First-principles data

formula; symmetry; functional; mean distance d_avg of the 14 nearest atoms from the Co site [Å]
Ru3Co2Al5; P2/m, no. 10; DFT (r2SCAN); 2.686